DFT results

When In4N2PAs (space group I-4) (under biaxial strain of +3% in the (001) plane) is calculated with DFT-r2SCAN (remark: without LO-TO splitting), the highest phonon wavenumber at q = 0 (without LO–TO splitting) is 486 cm-1.

When ordered Ga0.5In0.5As0.5Sb0.5 (space group P3m1) (under biaxial strain of +1.5% in the (11-20) plane) is calculated with DFT-r2SCAN (remark: without LO-TO splitting), the highest phonon wavenumber at q = 0 (without LO–TO splitting) is 246 cm-1.

When AlNiRuNb (space group F-43m) is calculated with DFT-r2SCAN (remark: without LO-TO splitting), the highest phonon wavenumber at q = 0 (without LO–TO splitting) is 300 cm-1.

When HgLi2GeS2Te2 (space group Fmm2) is calculated with DFT-PBEsol (remark: without LO-TO splitting), the highest phonon wavenumber at q = 0 (without LO–TO splitting) is 423 cm-1.